orthorhombic CaGeO3 perovskite (+1% strain applied along the [001] axis) was studied in r2SCAN+D3(BJ), where its lowest zone-center optical phonon frequency (negative if imaginary) equals 149.4 cm-1, its average ε_∞ equals 4.060 and its n_∞ (orientational average) equals 2.015.
tetragonal Co4Ir (space group I4/m, #87) was studied in PET-OMat-S (machine-learned potential), where its lowest zone-center optical phonon frequency (negative if imaginary) equals 148.8 cm-1.
hexagonal GeTi (space group P-6m2, #187) (lattice fixed to that of SnGe) was studied in r²SCAN, where its lowest zone-center optical phonon frequency (negative if imaginary) equals -224.4 cm-1.
monoclinic AlAs2Ga3InSb3 (space group Cm, #8) (under an applied pressure of 3 GPa) was studied in HSE06, where its lowest zone-center optical phonon frequency (negative if imaginary) equals 40.59 cm-1.
Within HSE06, cubic CdNiRhSn (space group F-43m, #216) is found to have a lowest zone-center optical phonon frequency (negative if imaginary) of 112.0 cm-1.
1T-Te2Zr (+3% uniaxial deformation along [11-20], cell otherwise fixed) was studied in r2SCAN+D3(BJ), where its lowest zone-center optical phonon frequency (negative if imaginary) equals 103.1 cm-1.
cubic PbPt2Sc (space group Fm-3m, #225) (lattice fixed to that of ScCo2Pb) was studied in HSE06, where its lowest zone-center optical phonon frequency (negative if imaginary) equals 62.77 cm-1.
Within r²SCAN, orthorhombic C4Mn (space group Pnnm, #58) (lattice fixed to that of MnB4) (remark: doubtful) is found to have a lowest zone-center optical phonon frequency (negative if imaginary) of -283.5 cm-1.